* an isolated pair of neutral H and Au atoms, lowest electronic state found, positive if the Au end is positive: scalar-relativistic r2SCAN μ at 0.3 Å separation 0.33 D, μ at 0.35 Å separation 0.41 D, μ at 0.4 Å separation 0.46 D, μ at 0.45 Å separation 0.49 D, μ at 0.5 Å separation 0.52 D, μ at 0.6 Å separation 0.56 D
* Pt2Al3 (P-3m1, No. 164), platinum interstitial: RPBE + dilute-defect thermodynamics (remark: not checked against measurements) E_f,eff (low T, stoichiometric composition) 1.37 eV
* pair of neutral Kr and Rb atoms in vacuum, lowest electronic state found: scalar-relativistic r2SCAN excitation energy from the lowest to the next electron configuration found at 1.3 Å 0.16 eV, excitation energy from the lowest to the next electron configuration found at 1.4 Å 0.36 eV
* Ge(100)-(2×1) with every dimer capped by one SH and one H, the SH groups aligned on one side of the row: PBEsol ΔSCF on r2SCAN+rVV10 geometries (remark: its lab check passed, but had no case like this; a 3p hole stands in for the 3d one) bulk-like Ge 3d5/2 binding energy at about 6 Å depth (vacuum-level reference, calibrated using one measured line) 34.18 eV
* Y-doped polar orthorhombic Hf0.5Zr0.5O2 (Pca2₁) with Y on 6.25% of cation sites and charge-compensating vacancies on 1.56% of O sites, (111) film at -3% biaxial strain, one quasi-random Hf15Zr15Y2O63 cell, uniform polarization reversal with oxygen crossing the cation planes, through Pbcm: PBEsol (remark: not checked against measurements) ferroelectric switching barrier 127.8 meV per formula unit, relative energy of the reversed state (initial state = 0, dopants not redistributed) 12.3 meV per formula unit, half of the polarisation reversal 2P_s along the c-axis 66.2 μC cm⁻²
* S replacing Sc at the Σ11(113)[1-10] symmetric tilt GB of L1_2-Al3Sc, one solute atom per 1.11 nm²: PBEsol (remark: not checked against measurements; the solute relaxes over 1 Å off that site) impurity segregation energy at the most favourable site with respect to a substitutional lattice site in bulk Al3Sc (negative = exothermic) -1.41 eV
* gaseous SiHFClBr, name: bromochlorofluorosilane: B2GP-PLYP-D3(BJ)//ωB97X-D3(BJ) first vertical ionization energy 11.41 eV, AIE 10.95 eV
* reaction of BCl3 with HCOOH to form BCl2OCHO and HCl in the gas phase: transition-state theory with Eckart tunneling on ωB97M-V//ωB97X-D3(BJ) (remark: this method missed its lab check on rates; overstated, as the saddle lies below the reactants) log10 of the high-pressure-limit rate constant (cm³ molecule⁻¹ s⁻¹) at 100 °C -13.8, log10 of the high-pressure-limit rate constant (cm³ molecule⁻¹ s⁻¹) at 200 °C -13.9, log10 of the high-pressure-limit rate constant (cm³ molecule⁻¹ s⁻¹) at 300 °C -13.9, log10 of the high-pressure-limit rate constant (cm³ molecule⁻¹ s⁻¹) at 400 °C -13.9
* amorphous InGaZnO4, O atom (bonded to 2 In, 1 Ga and 1 Zn at 1.94 to 2.24 Å), defect-free, quenched sample 1: r2SCAN with semicore states (remark: such values missed their lab check; a learned potential made the glass) ¹⁷O C_Q -1.67 MHz
* unmodified molybdenum (110), ordered monolayer of the phosphonic acid C12H11O3P (R-PO(OH)2 → RPO3H* + ½ H2, R = biphenyl-4-yl), 4.09 molecules per nm², 2 per cell: optB88-vdW on rev-vdW-DF2 geometries (remark: not checked against measurements) reaction energy per molecule relative to the uncoated surface and gas-phase molecules (negative = favorable) -3.70 eV
* hydroxylated α-Al2O3(0001) (15.3 bridging OH/nm²), band of the bend of OH bonded to two Al and Hf (the 2nd highest in wavenumber of 3 such; one mode per cell) at the reacting site after the step O-H* + Hf(MeCp)2Me(OMe) → O-Hf(MeCp)2(OMe)* + CH4, 1.4 nm² cell: r2SCAN+rVV10 (remark: such values missed their lab check in r2SCAN+rVV10; the product may have lower forms) ω_harm 1085 cm^-1
* perovskite polymorph of LaAlO3, (001) film at 0% biaxial strain, space group P-1, pseudocubic axes a ≤ b: LDA (remark: the same calculation in r2SCAN+rVV10 missed its lab check; its symmetry isn't settled; r2SCAN+rVV10 missed a lab check of how strain shifts anatase's soft mode) soft phonon frequency for polarization along a 175 cm^-1, soft-mode frequency (E ∥ b) 181 cm^-1, frequency of the soft mode polarized along c 175 cm^-1, soft-mode share of the a-axis lattice permittivity 0.40, soft-mode fraction of the ionic dielectric constant along b 0.70, soft-mode share of the c-axis lattice permittivity 0.37